compound  theory  remark  thermochemical threshold energy at 0 K [eV]
gas-phase dissociative ionization e⁻ + AlMe(OH) → Al(OH)⁺ + CH3 + 2 e⁻  CCSD(T)//ωB97X-D3(BJ)  not checked against measurements  10.33
the gas-phase dissociative ionization e⁻ + GeCl3(OSiH3) → GeCl3 + SiH3O⁺ (rearranged) + 2 e⁻  PBE0-D3(BJ)//ωB97X-D3(BJ)  not checked against measurements  10.40